Simulation summary

With rev-vdW-DF2, we obtain for CdGeHf2Cl12 [R-3m] (remark: doubtful) a direction-averaged hole mass m_h (harmonic mean) of 3.309 m0. Calculations on Sr6N2BiSb [Fm-3m] with PBE (remark: doubtful: the gap is so narrow that the bands may be inverted) yield a direction-averaged hole mass m_h (harmonic mean) of 0.157 m0. With r²SCAN, we obtain for BaSrZrTiO6 [Pmmm] a direction-averaged hole mass m_h (harmonic mean) of 1.387 m0. Calculations on a two-dimensional crystal of 1T-tin disulfide (4L) with PBE+D3(BJ) yield a direction-averaged hole mass m_h (harmonic mean) of 1.873 m0. Calculations on WMo3S8 [Cm] with PBE+D3(BJ) yield a direction-averaged hole mass m_h (harmonic mean) of 0.670 m0. Calculations on a sheet of CdH2O2 [P-3m1] (4 layers) with LDA (remark: doubtful) yield a direction-averaged hole mass m_h (harmonic mean) of 1.013 m0. With PBE, we obtain for potassium yttrium tetrafluoride [#166] (remark: doubtful) a direction-averaged hole mass m_h (harmonic mean) of 4.380 m0. Calculations on In2ScAlO6 [#8] with PBE (remark: doubtful) yield a direction-averaged hole mass m_h (harmonic mean) of 3.342 m0. Calculations on MnP2GeSe6 [#5] with rev-vdW-DF2 yield a direction-averaged hole mass m_h (harmonic mean) of 0.658 m0 and a largest single-site spin moment (m_max) of 4.163 μ_B. With LDA+SOC, we obtain for CsRbPdCl6 [#216] (remark: doubtful) a direction-averaged hole mass m_h (harmonic mean) of 1.678 m0. Calculations on aluminum nitride with LDA yield a direction-averaged hole mass m_h (harmonic mean) of 0.674 m0. With PBEsol, we obtain for LiNbS3 [#148] a direction-averaged hole mass m_h (harmonic mean) of 0.788 m0, a Voigt–Reuss–Hill shear modulus of 24.17 GPa, a Hill Young's modulus E_H of 60.94 GPa, an elastic stiffness c11 of 88.07 GPa and an elastic stiffness c12 of 28.45 GPa. With WC, we obtain for MgCd3O4 [#6] (remark: doubtful: the gap is so narrow that the bands may be inverted) a direction-averaged hole mass m_h (harmonic mean) of 0.243 m0. With revPBE, we obtain for Na4Ag2SbAs [Amm2] a direction-averaged hole mass m_h (harmonic mean) of 0.442 m0. Calculations on Nb2Se3SBr4 [#8] with SCAN yield a direction-averaged hole mass m_h (harmonic mean) of 1.585 m0. Calculations on a two-dimensional crystal of 2H-WSSe [#186] (3L) with LDA (remark: doubtful: the gap is so narrow that the bands may be inverted) yield a direction-averaged hole mass m_h (harmonic mean) of 1.020 m0. Calculations on Mg2Zn2STe3 [#8] with PBEsol yield a direction-averaged hole mass m_h (harmonic mean) of 0.292 m0, a Voigt–Reuss–Hill shear modulus of 17.71 GPa and a Hill Young's modulus E_H of 47.16 GPa. With PBEsol, we obtain for LaYTa2O8 [Cm] (remark: doubtful) a direction-averaged hole mass m_h (harmonic mean) of 5.715 m0. Calculations on gallium arsenide with r²SCAN yield a direction-averaged hole mass m_h (harmonic mean) of 0.117 m0. When it is measured, the hole mass is 0.45 m_e (300 K). With r²SCAN+D3(BJ)-ATM, we obtain for K2La2ZrSn3O12 [#107] (remark: doubtful) a direction-averaged hole mass m_h (harmonic mean) of 1.904 m0. Calculations on a two-dimensional crystal of thorium tritelluride [#11] (2L) with r²SCAN+D3(BJ) yield a direction-averaged hole mass m_h (harmonic mean) of 1.083 m0. Calculations on AlIn5P3As3 [#8] with PBE (remark: doubtful: the gap is so narrow that the bands may be inverted) yield a direction-averaged hole mass m_h (harmonic mean) of 0.066 m0. With PBEsol, we obtain for Na3Y3Se2S4 [#2] a direction-averaged hole mass m_h (harmonic mean) of 0.517 m0, a Voigt–Reuss–Hill shear modulus of 29.69 GPa, a Hill Young's modulus E_H of 73.19 GPa, a largest normal-mode wavenumber at the simulation cell's Brillouin-zone center of 262.3 cm⁻¹, an energy relative to the composition-weighted average of NaYS2 and NaYSe2 in their R-3m forms of 4.717 meV per atom and a VRH Poisson's ratio of 0.233. With LDA, we obtain for a two-dimensional crystal of β-hafnium nitride iodide (2L) a direction-averaged hole mass m_h (harmonic mean) of 0.435 m0.